Computed values

1. AsPSnZn (I2_12_12_1), T/K = 600: r2SCAN lattice thermal conductivity 11 W/m-K, phonon thermal conductivity of the isotopically pure crystal 11 W/m-K, lattice contribution to the thermal conductivity with 100 nm grains 4.0 W/m-K, thermal diffusivity due to phonons 6.2 mm²/s, volumetric heat capacity at constant volume 1.70 MJ/(m³ K), anharmonic phonon linewidth as a percentage of phonon frequency (weighted by heat capacity) 2.1
2. Au2P3 (C2/m): r2SCAN theoretical band gap including spin-orbit coupling 0.00 eV